formula  method  ε(0)  lab value
fluorite-type strontium fluoride  PBEsol  7.3  static permittivity 6.5 (300 K, 500 Hz to 100 GHz)